Simulation summary

r²SCAN+U+rVV10 run on Fe3S2Cl5 [Imm2] finished: heat of formation = -0.7 eV/atom
r²SCAN+rVV10 run on nickel monocarbide (NiC) [P3̄m1] finished: heat of formation = 0.2 eV/atom